| formula | symmetry | system | theory | remark | result |
|---|---|---|---|---|---|
| orthorhombic Al6Ag2CuCo6 | Fmmm | - | PBEsol | - | mass density 6.947 g/cm^3; nearest-neighbor distance averaged over all atoms 2.483 Å; unit-cell parameter a 3.972 Å; length of lattice vector b 11.92 Å; unit cell dimension c 16.05 Å; mean nearest-neighbour (NN) distance of copper for a coordination number of 14 2.832 Å |
| orthorhombic Hf2AgCuK2S6 | Amm2 | - | MS-PBEl | - | calculated energy band gap 1.06 eV |
| MgCdTe2 | P4/mmm | - | LDA | doubtful: it includes the strain energy of another functional's geometry | mixing enthalpy with respect to Fm-3m CdTe and Fm-3m MgTe 9.192 meV per atom |
| monoclinic MnAg3F7 (010) surface | Cm | 10.6-Å-thick slab | PBEsol | - | electron affinity 5.21 eV |
| AlFe2B2 MAB phase | - | point defect Mn(Fe), substituted fraction x = 1/10 | PBEsol | - | density of states within about 0.4 eV of the Fermi energy 0.504 states/eV per atom; degree of spin polarisation around E_F -0.08 %; total spin magnetic moment of the cell 11.16 μB; largest local spin magnetic moment μ_spin 1.216 μB |
| Sn2STe | Pmc21 | - | r2SCAN | - | cell volume per atom 30.2 Å³ per atom |
| SrCaNI | R-3m | (11-20) surface, 5.8 Å film | HSE06 | - | calculated smallest direct gap 1.214 eV |
| trigonal Sn2PtSc6 | P31m | - | r2SCAN | - | density of states within about 0.4 eV of the Fermi energy 1.123 states/eV per atom |